First-principles data

Q: What does LDA give for monoclinic Ag4C2SO5 (Pm) (remark: doubtful: it includes the strain energy of another functional's geometry)?
A: The alloy formation enthalpy from the P21/m parent compounds Ag2CO3 and Ag2CS3 is 9.569 meV per atom.